First-principles data

Crystal & Case & Functional & Remark & Result \\
\hline
amorphous HfO2 with 6.7 OH per nm² & tetraisopropoxohafnium adsorbed on a full inhibitor layer of bis(dimethylamino)dimethylsilane (bound by SiMe2(NMe2)2 + H* → SiC4H12N* + C2H7N; 1.7 per nm²), less one molecule per cell,, 1.19 nm² cell & optB88-vdW//r2SCAN+rVV10 & not checked against measurements; crowded by its periodic images; includes a rearrangement of the surface; one patch of a glass that a learned potential made & adsorption energy of the intact molecule, negative when bound -2.12 eV \\
TiN(111) with θ(O) = 1 at the next N sites and θ(H) = 1/3 on top of the O & bis(acetylacetonato)dioxomolybdenum adsorbed, 10 Pa gas pressure, 1.62 nm² cell & transition-state theory on optB88-vdW//r2SCAN+rVV10 & not checked against measurements; includes a rearrangement of the surface & log10(θ) at adsorption-desorption equilibrium for the intact molecule, 250 °C, reactions ignored -0.2 \\